Simulation summary

crystal	space group	system	measured	functional	remark	result
Sn$_{2}$Si$_{3}$Ge$_{4}$C	P3m1	at 8 GPa	-	DFT (PBEsol)	doubtful: the k-mesh, or the interpolation on it, may be too coarse	density of states at the Fermi level 0.258 states/eV per atom
TaVC$_{2}$	P-6m2	at 3 GPa	-	DFT (PBE)	-	density of states at the Fermi level 0.407 states/eV per atom; average v$_{F}$ 4.450 10⁵ m/s
VSe$_{2}$	P-3m1	-	-	DFT (LDA)	not the ground state; doubtful	density of states at the Fermi level 0.826 states/eV per atom; average v$_{F}$ 3.139 10⁵ m/s
WMn	Pm-3m	-	-	DFT (r2SCAN)	doubtful	density of states at the Fermi level 1.057 states/eV per atom; average v$_{F}$ 3.979 10⁵ m/s
rock-salt TaC	Fm-3m	+1.5% uniaxial strain along [111], other dimensions held	-	DFT (PBEsol)	-	density of states at the Fermi level 0.325 states/eV per atom; average v$_{F}$ 9.461 10⁵ m/s; strain energy E$_{s}$ 4.187 meV atom⁻¹; uniaxial stress (+ tensile, − compressive) 8.243 GPa
MnWCoNi	Fmmm	-1.5% biaxial strain in the (001) plane	-	DFT (r2SCAN)	-	density of states at the Fermi level 1.154 states/eV per atom; strain energy E$_{s}$ 10.61 meV atom⁻¹; mean biaxial stress (tension positive) -9.614 GPa
TaWCN	P3m1	-	-	r2SCAN+rVV10	-	density of states at the Fermi level 0.176 states/eV per atom
PtNi3GeSi3	Pm	-	-	DFT (PBE)	-	density of states at the Fermi level 0.315 states/eV per atom
W$_{2}$VS$_{4}$Se$_{2}$	Cm	-	-	PBE+D3(BJ)	-	density of states at the Fermi level 0.429 states/eV per atom
SnCuO$_{2}$	P4mm	-	-	LDA+SOC	doubtful	density of states at the Fermi level 0.393 states/eV per atom; average v$_{F}$ 3.712 10⁵ m/s
ordered Ge$_{0.25}$Sn$_{0.375}$Si$_{0.375}$	R3m	at 1.5 GPa	-	PBE+D3(BJ)	-	density of states at the Fermi level 0.028 states/eV per atom
Mo2CoCu	Pmm2	at 8 GPa	-	DFT (PBEsol)	-	density of states at the Fermi level 0.882 states/eV per atom; average v$_{F}$ 3.158 10⁵ m/s
PtGe	F-43m	at 4 GPa	-	DFT (PBEsol)	-	density of states at the Fermi level 0.414 states/eV per atom; average v$_{F}$ 9.649 10⁵ m/s
TiPtS$_{2}$Se$_{2}$	P2/m	on the lattice of SnPtS2Se2	-	PBE+D3(BJ)	-	density of states at the Fermi level 0.329 states/eV per atom
fcc Al	-	-1.2% biaxial strain in the (110) plane	-	DFT (LDA)	-	density of states at the Fermi level 0.407 states/eV per atom; average v$_{F}$ 14.40 10⁵ m/s
Ni	Fm-3m	-	ordered moment = 0.6 μB (fcc, for Ni, 0 K, neutron diffraction)	DFT (LDA)	-	density of states at the Fermi level 1.637 states/eV per atom; average v$_{F}$ 2.985 10⁵ m/s; spin polarization P close to the Fermi level -80.16 %; maximum atom-resolved spin moment 0.604 μ_B
SrAg$_{5}$	P6/mmm	-	-	vdW-DF-cx	doubtful	density of states at the Fermi level 0.408 states/eV per atom
TaGeSi	I4mm	-	-	DFT (LDA)	-	density of states at the Fermi level 0.272 states/eV per atom; average v$_{F}$ 7.893 10⁵ m/s
VNbN$_{2}$	P-6m2	+2% biaxial strain in the (11-20) plane	-	DFT (PBEsol)	-	density of states at the Fermi level 0.298 states/eV per atom; average v$_{F}$ 3.052 10⁵ m/s
RhCo	P-6m2	+1% biaxial strain in the (11-20) plane	-	DFT (PBE)	-	density of states at the Fermi level 1.014 states/eV per atom; average v$_{F}$ 3.768 10⁵ m/s; spin polarization P close to the Fermi level -33.89 %; maximum atom-resolved spin moment 1.972 μ_B; strain energy E$_{s}$ 3.433 meV atom⁻¹; mean biaxial stress (tension positive) 4.276 GPa
AsVSe$_{4}$	P-6m2	-	-	r2SCAN+rVV10	doubtful	density of states at the Fermi level 0.213 states/eV per atom
β-NiMn	-	at 8 GPa	-	DFT (PBEsol)	-	density of states at the Fermi level 0.796 states/eV per atom; average v$_{F}$ 3.517 10⁵ m/s; spin polarization P close to the Fermi level -69.15 %; maximum atom-resolved spin moment 3.368 μ_B
Si$_{4}$Ge$_{3}$C	P-43m	-1.5% biaxial strain in the (001) plane	-	DFT (r2SCAN)	-	density of states at the Fermi level 0.027 states/eV per atom; strain energy E$_{s}$ 5.206 meV atom⁻¹; mean biaxial stress (tension positive) -3.157 GPa
WSiC$_{2}$	P-4m2	-	-	vdW-DF-cx	-	density of states at the Fermi level 0.683 states/eV per atom; average v$_{F}$ 4.144 10⁵ m/s